Task: estimate the DFT (r2SCAN) result for the (11-20) facet of CePd₅As (R-3).
Answer: surface formation energy 1.26 J/m^2

Task: estimate the DFT (r2SCAN) result for the (0 0 1) facet of SrCu₃Si₂ (C2/m).
Answer: surface formation energy 0.90 J/m^2

Q: What does r2SCAN+rVV10 give for the (1 0 0) facet of zircon-type ZrSiO₄?
A: The surface formation energy is 1.29 J/m^2.

Task: estimate the DFT (r2SCAN) result for the (010) surface of CoPd2Te2 (Ibam).
Answer: surface formation energy 0.29 J/m^2